{"formula": "the reaction Al(Me-amd)(C2H5)2* → Al(C2H5)2* + Me-amd* on Al/Ir-terminated IrAl(110)", "case": "Me-amd: N,N'-dimethylacetamidinate", "xc": "harmonic transition-state theory on r2SCAN+rVV10//rev-vdW-DF2", "remark": "the same calculation in rev-vdW-DF2 missed its lab check on barriers", "log10(k1/s⁻¹), forward step, T = 200 °C": 11.9, "log10(k1/s⁻¹), forward step, T = 300 °C": 12.2, "log10(k1/s⁻¹), forward step, T = 400 °C": 12.4, "log₁₀(k_−1/s⁻¹), reverse step, per site with θ = 1 for each reacting adsorbate, T = 300 °C": 8.9, "base-10 logarithm of the reactive sticking coefficient at 300 °C": 0.0}